{"formula": "yttrium aluminum nitride YAlN2", "sg": "Pna2_1, no. 33", "xc": "HSE06", "E_form [eV/atom]": -1.48}
{"formula": "NbAsTe", "sg": "Immm, no. 71", "xc": "r²SCAN", "crystal density [g/cm3]": 7.65, "energy relative to competing phases [meV/atom]": 82, "cohesive energy of the solid [eV/atom]": 4.36, "density of states at the Fermi level [per eV per atom]": 0.48}
{"formula": "ScHf2Sb", "sg": "I-4", "xc": "r²SCAN+rVV10", "weighted surface energy of the Wulff shape [J/m2]": 1.64, "surface area fraction of the dominant form on the equilibrium crystal shape [%]": 31, "equilibrium crystal shape (ECS) flatness": 1, "elongation of the equilibrium crystal shape": 1.09, "sphericity of the Wulff shape": 0.96, "nanoparticle formation energy (size 5 nm) [eV/atom]": -0.253}
{"formula": "lutetium aluminum carbide LuAl3C3", "sg": "P6_3/mmc, no. 194", "xc": "G0W0@r²SCAN (with r²SCAN's spin-orbit coupling added)", "calculated spin-orbit-corrected G0W0 minimum direct gap [eV]": 1.99, "calculated offset of the smallest direct gap above the band gap in G0W0 with SOC [eV]": 1.24}
{"formula": "scandium manganese germanide ScMn6Ge6", "sg": "P6/mmm, no. 191", "xc": "r²SCAN", "E_form [eV/atom]": -0.29}
{"formula": "SrPt3Al2 intermetallic", "sg": "P6/mmm, no. 191", "case": "(20-21) slab", "xc": "r²SCAN", "surface energy per unit area [J/m2]": 1.37}
{"formula": "bismuth copper vanadium oxide Bi7CuV8O32", "sg": "P1, no. 1", "xc": "r²SCAN", "remark": "the magnetic order is undecided", "total magnetic moment per atom [μB/atom]": 0.04}
{"formula": "bismuth nickel fluoride Bi11NiF36", "sg": "C2, no. 5", "case": "(10-1) slab", "xc": "PBEsol", "surface energy per unit area [J/m2]": 0.34}